r2SCAN+rVV10 gives Ta32Se5S8 (C2/m, monoclinic) a ρ_calc of 13.52 g/cm³, a decomposition energy (negative if stable) of 41 meV/atom and a density of states at the Fermi level of 0.46 per eV per atom.

r²SCAN gives CsRbHf4Zr4N10 (P-3m1) a ρ_calc of 6.53 g/cm³, a decomposition energy (negative if stable) of 22 meV/atom, a cohesive energy (E_coh) of 6.56 eV atom⁻¹ and a density of states at the Fermi level of 0.18 per eV per atom.

r²SCAN gives NaY3C2 (P63/mmc) a ρ_calc of 3.61 g/cm³, a decomposition energy (negative if stable) of 24 meV/atom, a cohesive energy (E_coh) of 5.12 eV atom⁻¹ and a density of states at the Fermi level of 0.30 per eV per atom.

r²SCAN gives Sc2Ni2In (Immm) a ρ_calc of 6.25 g/cm³, a decomposition energy (negative if stable) of 44 meV/atom, a cohesive energy (E_coh) of 4.45 eV atom⁻¹ and a density of states at the Fermi level of 0.63 per eV per atom.

r²SCAN gives TlCoRhO4 (Pmmn) a ρ_calc of 7.51 g/cm³, a decomposition energy (negative if stable) of 25 meV/atom, a cohesive energy (E_coh) of 4.40 eV atom⁻¹ and a density of states at the Fermi level of 0.13 per eV per atom.

r2SCAN+rVV10 gives Cs6Pb5GaBr18 (P-1, triclinic) a ρ_calc of 4.82 g/cm³, a decomposition energy (negative if stable) of 43 meV/atom and a cohesive energy (E_coh) of 3.10 eV atom⁻¹.

r²SCAN predicts that NaGdI4 (P2/m, monoclinic) has a ρ_calc of 4.50 g/cm³, a decomposition energy (negative if stable) of 13 meV/atom and a cohesive energy (E_coh) of 3.25 eV atom⁻¹.

r2SCAN+rVV10 gives CuInHfSe3 (Cmcm, orthorhombic) a ρ_calc of 7.26 g/cm³, a decomposition energy (negative if stable) of 63 meV/atom and a cohesive energy (E_coh) of 4.52 eV atom⁻¹.

r²SCAN gives Sc3ZrN (R-3m, rhombohedral) a ρ_calc of 4.15 g/cm³, a decomposition energy (negative if stable) of 42 meV/atom, a cohesive energy (E_coh) of 5.36 eV atom⁻¹ and a density of states at the Fermi level of 0.52 per eV per atom.

r²SCAN gives Ba2ScGaSnO3 (P4/nmm, tetragonal) a ρ_calc of 5.80 g/cm³, a cohesive energy (E_coh) of 5.27 eV atom⁻¹ and a density of states at the Fermi level of 0.058 per eV per atom.

r²SCAN gives LaAg2AlS4 (I222, orthorhombic) a ρ_calc of 4.89 g/cm³, a decomposition energy (negative if stable) of 58 meV/atom and a cohesive energy (E_coh) of 4.35 eV atom⁻¹.

r²SCAN predicts that La3Ni2RuAl3 (P-62m) has a ρ_calc of 6.49 g/cm³, a decomposition energy (negative if stable) of 74 meV/atom, a cohesive energy (E_coh) of 4.72 eV atom⁻¹ and a density of states at the Fermi level of 0.73 per eV per atom.

r2SCAN+rVV10 predicts that Ba4Fe6O12(SeO4) (I-43m, cubic) has a ρ_calc of 4.06 g/cm³, a decomposition energy (negative if stable) of 64 meV/atom and a cohesive energy (E_coh) of 5.30 eV atom⁻¹.

r2SCAN+U predicts that Ac2NiO4 (I4/mmm, tetragonal) has a ρ_calc of 9.38 g/cm³ and a decomposition energy (negative if stable) of -21 meV/atom.

r²SCAN gives YHfN2 (R-3m, rhombohedral) a ρ_calc of 9.52 g/cm³, a cohesive energy (E_coh) of 6.99 eV atom⁻¹ and a density of states at the Fermi level of 0.212 per eV per atom.

GGA-PBEsol gives Zr4NbHgCdTlB8 (P3m1, trigonal) a ρ_calc of 8.50 g/cm³, a decomposition energy (negative if stable) of 58 meV/atom and a density of states at the Fermi level of 0.28 per eV per atom.